Calculated properties

Formula; Case; Theory; Remark; Result
pair of neutral F and S atoms in vacuum; state: lowest found, energy reference: free atoms; scalar-relativistic ωB97M-V; not checked against measurements; interaction energy (1.4 Å apart) -2.887 eV
HfO2(001) (monoclinic, clean surface); ordered monolayer of the phosphonic acid C10H6F17O3P (R-PO(OH)2 → RPO3H* + H*, R = 1H,1H,2H,2H-perfluorodecyl, H* on a surface anion); optB88-vdW on rev-vdW-DF2 geometries; "not checked against measurements; a small difference, which magnifies errors; at one density or more, includes a rearrangement of the surface; at one density or more, protons moved, so the layer isn't quite the equation's product"; reaction energy per added molecule (on going from 2.53 to 3.79 per nm², negative if favourable) -4.3 eV
substitutional Fe atom occupying the Li site at the (11-20) wall between 180° domains in R3c LiNbO3; Y-wall geometry, charge state +2, defect at (0.25, 0.25, 0.25) in the paraelectric parent's rhombohedral setting, one defect per 82 Å² of wall area; r²SCAN+rVV10; "not checked against measurements; uncorrected for its images' field, which can attract the wall"; "binding energy to the wall (positive if they attract) 0.037 eV; size of its energy difference between the two domains 0.000 eV"
bare NiSi(010), in the setting Pnma, whose b is the shortest axis; O atom (bonded to H and C, and to Ni of the surface) of intact adsorbed acetic acid, coverage 0.89 per nm²; r²SCAN+rVV10; "the thin slab distorts; the surface is metastable, as it has a lower form; at best metastable, as a reacted form is lower"; "bond length O-H 0.97 Å; bond length O-C 1.49 Å; bond length O-Ni (to the surface) 2.07 Å; height above the adsorbate-free surface's top heavy atom 1.9 Å"
amorphous In-Zn-O with In:Zn = 1:3; O atom (neighbours Zn at 2.04 Å (which has 4 O), In at 2.15 Å (5 O), In at 2.18 Å (5 O), In at 2.26 Å (6 O)), non-defective cell, melt-quench realization 4; r²SCAN ΔSCF; "not checked against measurements; a learned potential made the glass"; core-level O 1s binding-energy shift (relative to its element's mean in the defect-free film) 0.57 eV
V_O+H+F near the interface of amorphous HfO2 on amorphous InGa3Zn2O8; in the amorphous InGa3Zn2O8, 0.7 Å away from interface 1; HSE06 hybrid DFT; "one site in one model; the passivant doesn't stay bonded at the defect; this method missed its lab check"; isotropic Ga-69 hyperfine coupling of the atom with the most spin (charge state +1) 1223.8 MHz
the reaction chain-C6* → CCCCC* + C* on Al/Rh-terminated RhAl(110); chain-C6: a chain of bare carbon atoms; r²SCAN+rVV10//rev-vdW-DF2; the same calculation in rev-vdW-DF2 missed its lab check; activation barrier from the adsorbed reactant 2.63 eV
WCl6(ads) on clean Mo(110); molecular adsorbate, areal density 0.89 nm⁻²; r²SCAN+rVV10; at best metastable, as a reacted form is lower in r2SCAN+rVV10; "shortest bond from adsorbate Cl to surface Mo 2.50 Å; largest change in W-Cl bond length on adsorption 0.351 Å"